Calculated properties

1. AgMgAsO₄ in I4̄, Ag antisite on the Mg site (Ag_Mg): r2SCAN with HSE06 band edges (remark: further charges may be stable) unpaired electrons (charge 0) 1, unpaired electrons (charge -1) 0.00
2. Pb₀.₉₄₃Cd₀.₀₅₇Se in Fm3̄m, random substitutional alloy: r2SCAN+rVV10 volume 28.6 Å³/atom
3. monoclinic hafnia, Nb–vacancy pair moving on the Hf sublattice, charge state -3: HSE06 migration barrier (along [0 0 1]) 3.36 eV, top of the highest hop in which the guest moves 3.36 eV
4. Sr₂RuIrO₆(112̄0) surface in R3̄, terminated by 2 O, with O beneath: r2SCAN surface energy 1.23 J/m2